First-principles data

binary-encounter-Bethe (BEB) theory on G0W0 levels//ωB97X-D3(BJ) predicts that gaseous SbH2(SH) (name: dihydrido(sulfanyl)antimony) (remark: not checked against measurements) has a total electron-impact ionization cross section at 70 eV of 10.1 Å², a total electron-impact ionization cross section at 100 eV of 9.19 Å², a total electron-impact ionization cross section at 200 eV of 6.65 Å², a total electron-impact ionization cross section at 500 eV of 3.63 Å² and a total electron-impact ionization cross section at 1000 eV of 2.13 Å². binary-encounter-Bethe (BEB) theory on G0W0 levels//ωB97X-D3(BJ) gives gaseous AsH2(NHMe) (name: (methylamino)arsine) (remark: not checked against measurements) a total electron-impact ionization cross section at 70 eV of 10.6 Å², a total electron-impact ionization cross section at 100 eV of 10.1 Å², a total electron-impact ionization cross section at 200 eV of 7.74 Å², a total electron-impact ionization cross section at 500 eV of 4.42 Å² and a total electron-impact ionization cross section at 1000 eV of 2.65 Å². binary-encounter-Bethe (BEB) theory on G0W0 levels//ωB97X-D3(BJ) gives gaseous SiF2(OSiMe3) (name: difluoro(trimethylsiloxo)silicon) (remark: not checked against measurements) a total electron-impact ionization cross section at 70 eV of 18.3 Å², a total electron-impact ionization cross section at 100 eV of 18.2 Å², a total electron-impact ionization cross section at 200 eV of 14.9 Å², a total electron-impact ionization cross section at 500 eV of 8.97 Å² and a total electron-impact ionization cross section at 1000 eV of 5.50 Å². binary-encounter-Bethe (BEB) theory on G0W0 levels//ωB97X-D3(BJ) gives gaseous In(OMe)2 (name: dimethoxoindium) (remark: not checked against measurements) a total electron-impact ionization cross section at 70 eV of 14.5 Å², a total electron-impact ionization cross section at 100 eV of 14.4 Å², a total electron-impact ionization cross section at 200 eV of 12.0 Å², a total electron-impact ionization cross section at 500 eV of 7.34 Å² and a total electron-impact ionization cross section at 1000 eV of 4.54 Å². binary-encounter-Bethe (BEB) theory on G0W0 levels//ωB97X-D3(BJ) gives gaseous AsMe2(SiMe3) (name: dimethyl(trimethylsilyl)arsine) (remark: not checked against measurements) a total electron-impact ionization cross section at 70 eV of 24.6 Å², a total electron-impact ionization cross section at 100 eV of 23.2 Å², a total electron-impact ionization cross section at 200 eV of 17.7 Å², a total electron-impact ionization cross section at 500 eV of 10.0 Å² and a total electron-impact ionization cross section at 1000 eV of 5.98 Å². binary-encounter-Bethe (BEB) theory on G0W0 levels//ωB97X-D3(BJ) predicts that gaseous Hf(SiH3)4 (name: tetrakis(silyl)hafnium) (remark: not checked against measurements) has a total electron-impact ionization cross section at 70 eV of 24.5 Å², a total electron-impact ionization cross section at 100 eV of 22.5 Å², a total electron-impact ionization cross section at 200 eV of 16.4 Å², a total electron-impact ionization cross section at 500 eV of 9.04 Å² and a total electron-impact ionization cross section at 1000 eV of 5.34 Å². binary-encounter-Bethe (BEB) theory on G0W0 levels//ωB97X-D3(BJ) gives gaseous WCl2Br (name: bromodichlorotungsten) (remark: not checked against measurements) a total electron-impact ionization cross section at 70 eV of 16.4 Å², a total electron-impact ionization cross section at 100 eV of 15.6 Å², a total electron-impact ionization cross section at 200 eV of 11.9 Å², a total electron-impact ionization cross section at 500 eV of 6.81 Å² and a total electron-impact ionization cross section at 1000 eV of 4.08 Å². binary-encounter-Bethe (BEB) theory on G0W0 levels//ωB97X-D3(BJ) gives gaseous HfCp(NH2)3 (name: triamido(cyclopentadienyl)hafnium) (remark: not checked against measurements) a total electron-impact ionization cross section at 70 eV of 26.1 Å², a total electron-impact ionization cross section at 100 eV of 25.3 Å², a total electron-impact ionization cross section at 200 eV of 20.0 Å², a total electron-impact ionization cross section at 500 eV of 11.7 Å² and a total electron-impact ionization cross section at 1000 eV of 7.07 Å².